Computed values

With PBEsol on HSE06 geometries, we obtain for Mg$_\text{C}$–Sn$_\text{C}$ in C in Fd$\bar{3}$m, no. 227 (charge +1, spin 1/2, about Cs symmetry, nucleus: Sn with 6 C at 1.97 to 2.31 Å and 1 Mg at 2.26 Å, part of the defect, 1.99 Å from the atom with the most spin) a spin density integrated over the atom's Voronoi cell of 0.022 electrons.
Calculations on the reaction RuCl(CO)2* → RuCl(CO)* + CO* on Al/Ru-terminated RuAl(110) with r2SCAN+rVV10//rev-vdW-DF2 (remark: this method puts whole depositions too far uphill; the slab's lower magnetic state isn't used) yield a reaction energy for separately adsorbed reactants and products of -0.02 eV.
With rev-vdW-DF2 on r2SCAN+rVV10 geometries, we obtain for one Xe atom in SiBCN glass (H atomic fraction 8%, model stoichiometry Si$_{28}$B$_{24}$N$_{54}$C$_{8}$H$_{10}$) (min.-energy site, 1 cell, d(center–nearest atom) = 2.68 Å in pristine glass, min. contact d(Xe···H) = 2.74 Å) (remark: not checked against measurements; the glass is a bond-switching model; bonds of the glass change; counted from a lower form of the glass) a dissolution energy (referenced to the free gas, negative if favorable) of 0.38 eV.
With DFT-r2SCAN, we obtain for Cl$_\text{Se}$–Mo$_\text{W}$ in 2H-WSe$_{2}$ (2H polytype, at the measured lattice, charge +1, Cs symmetry, local vibrational mode: the only one) an ω$_{harm}$ of 333 cm-1 and a harmonic frequency for ³⁷Cl substituted for ³⁵Cl on the defect Cl of 332 cm-1.
Calculations on the gas-phase dissociative ionization e⁻ + AsH2(hmds) → AsH(hmds) + H⁺ + 2 e⁻ (hmds: bis(trimethylsilyl)amido) with r2SCAN-D4//ωB97X-D3(BJ) (remark: not checked against measurements) yield a reaction threshold energy from thermochemistry at 0 K of 16.35 eV.
With r2SCAN+rVV10 on rescaled r2SCAN geometries, we obtain for Ar bound to the Ru vacancy in Ru$_{2}$Al$_{3}$ in I4/mmm, no. 139 (9 Al and 5 Ru around Ar, counting the energy to form the vacancy, Ar dissolved from its own gas, removed Ru placed in a pure Ru reservoir) (remark: not checked against measurements) a solution energy without ZPE correction of 8.69 eV and a ZPE-corrected solution energy (ZPE from r2SCAN) of 8.72 eV.
Calculations on the undissociated screw dislocation in InP in F$\bar{4}$3m, no. 216 (Burgers vector 1/2⟨110⟩, line along ⟨110⟩, core structure: shuffle set, in the middle of a six-membered ring, dipole array with cores 20 Å apart) with DFT-r2SCAN (remark: not checked against measurements) yield a core energy for a core radius of one Burgers vector of 0.371 eV/Å, an E/L (core + elastic) of 0.677 eV/Å, a Kb²/4π of 0.277 eV/Å and a dislocation formation volume per unit length of 0.3 Å³/Å.
Calculations on an O atom (bonded to 3 In and 1 Ga at 1.87 to 2.23 Å) in a-In–Ga–Zn–O with cation ratio In:Ga:Zn = 2:1:3 (defect-free, melt-quenched sample 3) with HSE06 on r2SCAN geometries (remark: such values missed their lab check; a learned potential made the glass) yield a C_Q(¹⁷O) of 3.56 MHz.